| crystal | space group | case | theory | density of states N(E) averaged over approximately E_F ± 0.4 eV [states/eV per atom] |
|---|---|---|---|---|
| Au7In6Sn2 | R3 | Ge substituting for In (11-fold site), 1 in 12 | DFT (r2SCAN) | 0.372 |
| LaRhGa6 | P4/mmm | neutral V_{Ga} center (5-fold site), 32-atom cell | DFT (PBEsol) | 0.382 |
| In2AlN2As | P3m1 | S_{As} center, 1 in 4 | MGGAC | 0.064 |
| cubic perovskite BaMoO3 | Pm-3m | - | r2SCAN+D3(BJ)-ATM | 0.381 |